When MoN2Ta (P3m1) is calculated with DFT (PBE), the average DOS within approximately ±0.4 eV of the Fermi level is 0.370 states/eV per atom.

When ordered W0.5Mo0.5S2 (Pm) (biaxially strained by +1.2% in the (001) plane) is calculated with PBE+D3(BJ), the average DOS within approximately ±0.4 eV of the Fermi level is 0.316 states/eV per atom, the energy difference ΔE with respect to the unstrained lattice is 3.281 meV/atom and the average in-plane normal stress (+ tensile, − compressive) is 2.312 GPa.

We ran DFT (PBEsol) on Bi3Eu (P4/mmm) (remark: doubtful) and found that its average DOS within approximately ±0.4 eV of the Fermi level is 1.121 states/eV per atom.

When NbO4V (I-4m2) ((001)-layered antiferromagnetic order) is calculated with DFT (PBEsol) (remark: doubtful), the average DOS within approximately ±0.4 eV of the Fermi level is 0.532 states/eV per atom.

When AlC2Ta3 MAX phase is calculated with revPBE, the average DOS within approximately ±0.4 eV of the Fermi level is 0.202 states/eV per atom.

When Ni8Ge3Si (Imm2) is calculated with DFT (PBE), the average DOS within approximately ±0.4 eV of the Fermi level is 0.531 states/eV per atom.

We ran DFT (r2SCAN) on MoS8VW2 (Pmm2) (biaxially strained by -1.5% in the (010) plane) and found that its average DOS within approximately ±0.4 eV of the Fermi level is 0.227 states/eV per atom.

When S8Sn2TiZr (P2/m) (biaxially strained by -0.8% in the (001) plane) is calculated with PBE+D3(BJ), the average DOS within approximately ±0.4 eV of the Fermi level is 0.153 states/eV per atom, the energy difference ΔE with respect to the unstrained lattice is 1.333 meV/atom and the average in-plane normal stress (+ tensile, − compressive) is -1.153 GPa.

When GeNi3Pt3Si5 (Pm) ([010]–[001] shear strain: +3.6%) is calculated with DFT (PBEsol) (remark: doubtful), the average DOS within approximately ±0.4 eV of the Fermi level is 0.271 states/eV per atom.

We ran PBE+D3(BJ) on rocksalt CdO (remark: doubtful) and found that its average DOS within approximately ±0.4 eV of the Fermi level is 0.044 states/eV per atom.

We ran PW91 on PdSe2 (Pa-3) (biaxially strained by -1.5% in the (111) plane) and found that its average DOS within approximately ±0.4 eV of the Fermi level is 0.563 states/eV per atom.

We ran DFT (PBEsol) on MoSe8TaW2 (P3m1) (biaxially strained by -3.6% in the (0001) plane) and found that its average DOS within approximately ±0.4 eV of the Fermi level is 0.250 states/eV per atom.

When VW2NbS8 (Pmm2) (-0.75% biaxial strain in the (010) plane) is calculated with PBE+D3(BJ) (remark: doubtful), the average DOS within approximately ±0.4 eV of the Fermi level is 0.439 states/eV per atom, the spin polarization around the Fermi energy is -3.56 % and the maximum local spin moment is 0.186 μB.

When NbO8TaW2 (Pm) is calculated with DFT (PBEsol), the average DOS within approximately ±0.4 eV of the Fermi level is 0.395 states/eV per atom.

We ran RPBE on Co3NiSi8 (C2/m) (-1.5% biaxial strain in the (100) plane) and found that its average DOS within approximately ±0.4 eV of the Fermi level is 0.258 states/eV per atom.

When spinel ZnFe2O4 (Fd-3m) (no spin) is calculated with DFT (r2SCAN) (remark: doubtful), the average DOS within approximately ±0.4 eV of the Fermi level is 1.136 states/eV per atom.